Calculated properties

Compound	Symmetry	Case	Functional	Bader charge of I [e]	Bader volume of I [Å³]
NiSi	Pnma	I migration by the interstitial mechanism, at rest I takes a site of Si and pushes that atom out, at the highest saddle for diffusion in three dimensions, I next to 2 Ni and 5 Si, host Ni/Si displaced off the lattice sites	r²SCAN	-0.34	22.6